Computed values

- bare Mo(110) vs. amorphous Si3N4 (4.3 nm⁻² NH2, 4.3 nm⁻² NH), initial uptake of MoCl5 after the inhibitor p-toluidine (100 Pa; a full layer wherever it stays), precursor at 10 Pa: transition-state theory on rev-vdW-DF2//r2SCAN+rVV10 (no better than guessing on published processes) (remark: this method missed its lab check on sticking probabilities; first steps on ideal surfaces, not a film's selectivity; one patch of a glass that a learned potential made; the limits are for a further step that takes 1 s or no time; the slab has a lower form; this approach missed its lab check on selectivity; uptake on Mo(110) may be too high; uptake on Si3N4 may be too high) lower limit of log10 of the uptake-rate ratio Mo(110)/Si3N4 at 550 °C -1.2, orders of magnitude by which uptake on Mo(110) is faster than on Si3N4 at 550 °C, upper limit 1.4